At the optB88-vdW//rev-vdW-DF2 level, Al(CH3CH(CH2)CH3)(ads) + H(ads) → Al(ads) + CH3CH(CH3)CH3(ads) on NiAl(100) (Al termination) (remark: this method puts whole depositions too far uphill) shows an energy of reaction with all species adsorbed separately of 0.34 eV.
At the r²SCAN+rVV10 level, the etch step (*Ge)2(*GeCl)SiCl + Cl2(g) → (*Ge)(*GeCl)SiCl2 + *GeCl (Cl2 breaking the Si-Ge back bond) on dimerized Si0.5Ge0.5(100)-(2×1) with all dimer atoms singly capped by chlorine (attack on the 2.39 Å bond of the Si with pre-reaction bonds to Cl (2.04 Å) and Ge (2.38, 2.39, 2.46 Å), in a cell of 1.22 nm²) (remark: not checked against measurements; one random arrangement of the alloy) shows a ΔE (separated reactants → product) of -1.65 eV.
At the RPBE//rev-vdW-DF2 level, the reaction between adsorbed Al(N(CH3)2)3 and adsorbed Ti(CH3)Cl3 yielding Al(N(CH3)2)3Cl and Ti(CH3)Cl2 adsorbates on aluminum-terminated Al3Ti(110) (remark: this method puts whole depositions too far uphill) shows an energy of reaction with all species adsorbed separately of 0.59 eV.
According to RPBE//rev-vdW-DF2, the reaction HN(CH3)2* → N(CH3)2* + H* on Al-terminated γ-TiAl(110) precovered with 8.8 C per nm² (supercell area of 1.37 nm²) (remark: not checked against measurements; the surface itself rearranges; the layer rearranges into a lower form than its reference; an adsorbed state may be short-lived; the layer has a lower arrangement that the search missed; may include a further rebuilding of the surface; the layer is metastable) has an energy of reaction with all species adsorbed separately of -0.75 eV.
According to RPBE//rev-vdW-DF2, SiH3N(CH3)2* dissociation to N(CH3)2* and SiH3* on Si-precovered, Si-terminated TaSi2(10-12) (11.8 added atoms/nm²) (supercell area of 1.53 nm²) (remark: not checked against measurements) has an energy of reaction with all species adsorbed separately of -0.95 eV.
At the RPBE//rev-vdW-DF2 level, the elementary step HCOOH* → HCOO* + H* on (CH3)3CN-covered Mo(110) with 1.7 preadsorbed (CH3)3CN per nm² (supercell area of 1.75 nm²) (remark: not checked against measurements) shows an energy of reaction with all species adsorbed separately of -1.24 eV.
According to optB88-vdW//rev-vdW-DF2, the Langmuir–Hinshelwood step Si3H8* + Cl* → SiH3SiH2SiH2* + HCl* on Cl-precovered (8.7 Cl per nm²), Si-terminated NiSi2(111) (supercell area of 1.15 nm²) (remark: not checked against measurements; the surface itself rearranges; the layer rearranges into a higher form than its reference, and a lower one may exist) has an energy of reaction with all species adsorbed separately of 0.73 eV.
At the RPBE//rev-vdW-DF2 level, cyclo[CH2CH2CH2CH2CH2CH2CHCH]* → cyclo[CH2CH2CH2CHCH2CH2CHCH]* + H* on Ir(100) (remark: not checked against measurements) shows an energy of reaction with all species adsorbed separately of 0.45 eV.